DFT results

According to TM, hexagonal Mo1 N4 Nb3 [P-6m2, #187] has a density of states within about 0.4 eV of the Fermi level of 0.339 states/eV per atom.
At the DFT-r2SCAN level, orthorhombic Cu2 S2 Se1 Sn1 [Cmc2_1, #36] shows a lattice constant a of 11.64 Å, a lattice constant b of 6.728 Å, a lattice constant c of 6.450 Å, a density of 5.115 g/cm³, a mean distance to the nearest neighbour of 2.341 Å and a shortest distance between two atoms of 2.287 Å.
At the DFT-HSE06 level, cubic Bi1 Li3 O4 [I-43m, #217] shows a theoretical band gap of 2.92 eV.
According to DFT-PBEsol, monoclinic Co1 Mn1 Mo2 V2 [C2/m, #12] has a density of states within about 0.4 eV of the Fermi level of 1.278 states/eV per atom, a shear modulus (Hill average) of 97.30 GPa, a Young's modulus (Hill average) of 259.7 GPa, a highest zone-centre vibration of the computed cell of 400.3 cm⁻¹, an energy of mixing from Mo2Mn3Co and Mo2V3Co in the R-3m structure of -31.48 meV/atom and a Poisson's ratio (Hill average) of 0.335.
At the DFT (LDA) level, a neutral Te-on-Mo antisite (next to 2 S, 3 Se and 1 Te) in Mo4S2Se5Te [Pm] (24-atom cell, from the pure elements) shows a formation energy of 5.44 eV.
At the DFT-PBEsol level, monoclinic Ge2 Mn1 Ni4 Si4 [C2, #5] shows a net magnetic moment of 0.34 μB/atom.
According to DFT (LDA), rhombohedral Ag3 As1 Cs1 P1 Rb2 [R3m, #160] has a hole mass (harmonic mean over directions) of 0.463 m_e and an energy of mixing from CsRb2Ag3As2 and CsRb2Ag3P2 in the R-3m structure of 0.778 meV/atom.
At the DFT-PBEsol level, the orthorhombic Al1 Co3 Ti2(100) surface [Cmmm, #65] (6.2 Å thick layer) shows a work function of 4.56 eV.
At the BEEF-vdW level, neutral Zn on the Pd site (Zn(Pd)) in tetragonal La1 Mg1 Pd2 Zn1 [I-4m2, #119] (25-atom cell, chemical potentials of the pure elements) (remark: doubtful: it includes the strain energy of another functional's geometry) shows a formation energy of 0.99 eV.
According to WC, a sheet of HfZrS3Se [C2/m] (1 layer) has an electron affinity of 5.29 eV.
According to rev-vdW-DF2, the trigonal Al2 Mg3 Pd4(0001) surface [P-3m1, #164] (8.4 Å thick layer) has a density of states within about 0.2 eV of the Fermi level of 0.339 states/eV per atom.
According to DFT-r2SCAN, NdSeF [P4/nmm] has a net magnetic moment of 1.00 μB/atom.
According to DFT-r2SCAN, La on the Sr site (La(Sr)) in rhombohedral Au1 Fe1 O6 Sr2 [R-3, #148] (substitution level 1/6) (remark: not the ground state; doubtful) has a substitution energy of -2.85 eV.
According to DFT-PBEsol, neutral Ni on the Al site (Ni(Al)) (next to 3 Ni) in rhombohedral Ag1 Al3 Ni1 [R3m, #160] (cell size N_atoms = 35) has a density of states within about 0.4 eV of the Fermi level of 0.536 states/eV per atom.
At the HSEsol level, the monoclinic Pd5 Te1(010) surface [C2/m, #12] (11.9 Å thick layer) shows a work function of 4.64 eV.
At the DFT-HSE06 level, the trigonal Au1 Cu5 Sn6(11-20) surface [P-31m, #162] (3.6 Å thick layer) shows a theoretical band gap of 0.00 eV.